We ran HSE06@PBE on lead tin oxide (PbSnO2) (P4mm) and found that its calculated band gap is 1.2 eV.